{"compound": "monoclinic CsZnAs", "space_group": "#12", "system": "at 4 GPa", "method": "PBEsol", "minimum optical phonon frequency ω_min at the Γ point (imaginary modes negative) [1/cm]": 46.41}